First-principles data

When Sb solute substituting for Al at the 60° dislocation with Burgers vector 1/2⟨110⟩ in Al (Fm-3m) (1/2⟨110⟩(111) slip system, dislocation line along ⟨110⟩, one defect every 8.5 Å along the dislocation) is calculated with DFT-PBEsol, the Sb nearest-neighbour distance at the dislocation core is 2.84 Å, the net charge of Sb at the dislocation core from Löwdin population analysis is 0.30 e, the distance r from the core center, most stable site is 1.4 Å and the excess Voronoi cell volume at its preferred segregation site in the solute-free core is 7.1 %. When Sb solute substituting for Au at the 60° dislocation with Burgers vector 1/2⟨110⟩ in Au (Fm-3m) (1/2⟨110⟩(111) slip system, dislocation line along ⟨110⟩, one defect every 8.7 Å along the dislocation) is calculated with DFT-PBEsol, the Sb nearest-neighbour distance at the dislocation core is 2.83 Å, the net charge of Sb at the dislocation core from Löwdin population analysis is -0.39 e, the distance r from the core center, most stable site is 5.2 Å and the excess Voronoi cell volume at its preferred segregation site in the solute-free core is 4.1 %.